When the reaction Na-O + H2O → Na-OH + H-O of one molecule with one Na-O bond in Na2Si2O5 glass (at one 2.48 Å bond picked for a low transition state, with the attacked Na bonded to 4 O, and the leaving O to 1 Si and 3 Na at angles of 96°, 120° and 121° to the bond, with the molecule beside it, before it reacts) is calculated with r²SCAN+rVV10 (remark: a learned potential made the glass; other bonds change too), the Bader charge of the attacked Na is 0.89 e, the Bader charge of the leaving O is -1.60 e, the Bader charge of the molecule's O is -1.38 e and the Bader charge of the transferred H is 0.66 e.